Calculated properties

* Fe7GaAl4 (P-3m1): r²SCAN maximum magnetic moment on an individual atom 2.63 Bohr magnetons, saturation magnetisation μ_0M_s 1.29 T, abs(P(E_F)) 52 %, E(lowest non-FM order) − E(FM) 23 meV per magnetic atom
* Li2BaCd4 (I4/mmm): r2SCAN, from the optical spectrum plasma frequency of the conduction electrons 4.06 eV
* CsDyBi2Se5(101) slab (Pnma): r2SCAN+rVV10 surface energy γ 0.43 J m-2
* CaRh3Ga2 (P6/mmm): PBEsol resistivity of a square wire of width 8 nm at 300 K 14.1 uOhm cm
* VF2 (P-3m1), temperature: 300: HSE06+D3 (remark: without scattering by spins) lattice contribution to the thermal conductivity at 300 K, maximum over all directions (Boltzmann transport, HSE06) 37.05 W/m·K, directionally averaged lattice thermal conductivity κ_L of the isotopically pure crystal at 300 K from the HSE06 phonon BTE 25.96 W/m·K, lattice thermal conductivity κ_a at 300 K (Boltzmann transport, HSE06 hybrid functional) 37.05 W/m·K, lattice thermal conductivity along the b axis at 300 K from the Boltzmann transport equation with HSE06 37.05 W/m·K, phonon thermal conductivity along c at 300 K from Boltzmann transport calculations with the HSE06 hybrid functional 3.78 W/m·K
* CrTc2C2(0001) slab (P63/mmc), without spin polarization: r²SCAN WF 4.30 eV
* BiCu2O2(AsO4) (Pnma): r2SCAN+U maximum magnetic moment on an individual atom 0.70 Bohr magnetons, saturation magnetisation μ_0M_s 0.00 T, E(lowest non-FM order) − E(FM) -23 meV per magnetic atom
* Mg2CdZnSi3As6S (P1): r2SCANh optical dielectric constant 8.34, min ω_opt(Γ) 70 cm⁻¹, frequency of the highest optical mode at the Γ point (LO–TO splitting included) 421 cm⁻¹
* CoNb2O6 (P42/mnm): r2SCAN+U, with HSE06's ε∞ frequency of the highest optical mode at the Γ point (LO–TO splitting included) 858 cm⁻¹, largest principal refractive index 2.40
* Ba5Bi6O18 (R-3): r²SCAN G-modulus 46 GPa, Young modulus 116 GPa
* TaBP2O9(110) slab (P2/c): r²SCAN surface energy γ 0.74 J m-2
* Ag2Hg2GeO4 (I222): HSEsol atomic volume 15.0 Å³/atom